Computed values

Calculations on SrNb2O6 (space group Pbcn) with PBEsol yield a ΔH_f of -2.97 eV atom⁻¹.

Calculations on Ir10 Ta1 Ti1 (space group No. 47) with PBEsol yield a ΔH_f of -0.44 eV atom⁻¹.

Calculations on Cr1 Mn1 Re1 Ta4 W1 (space group No. 25) with r²SCAN yield a ΔH_f of -0.14 eV atom⁻¹.

Calculations on In3 S2 Te2 (space group No. 12) with r²SCAN (remark: doubtful: it includes the strain energy of another functional's geometry) yield a ΔH_f of -0.51 eV atom⁻¹.

With SevenNet-0 (machine-learned potential), we obtain for Ba2AlAgO4 (space group P4/mmm) a ΔH_f of -2.28 eV atom⁻¹.

Calculations on Ag1 Br3 Rb1 (space group No. 87) with r²SCAN (remark: doubtful: it includes the strain energy of another functional's geometry) yield a ΔH_f of -1.16 eV atom⁻¹.

Calculations on CsRbH2 (space group P4/mmm) with PBEsol yield a ΔH_f of -0.16 eV atom⁻¹.

With r²SCAN, we obtain for Bi1 La3 Sb3 Y1 (space group No. 38) a ΔH_f of -1.44 eV atom⁻¹.